## single-layer α-In2Se3-structured Al2SeTe2 with atomic planes Se/Al/Te/Al/Te from the bottom up, the polar form is the one with its fourfold metal below, uniform polarization reversal at fixed lattice, starting with the fourfold metal below and sixfold above, s is the path length over all atoms
r2SCAN+rVV10 results
remark: not checked against measurements
height of the middle anion above the metals' mean at s = 0.37 Å: 0.40 Å
height of the middle anion above the metals' mean at s = 0.75 Å: 0.37 Å
height of the middle anion above the metals' mean at s = 1.27 Å: 0.28 Å
height of the middle anion above the metals' mean at s = 1.63 Å: 0.22 Å
height of the middle anion above the metals' mean at s = 2.03 Å: 0.13 Å
height of the middle anion above the metals' mean at s = 2.52 Å: 0.00 Å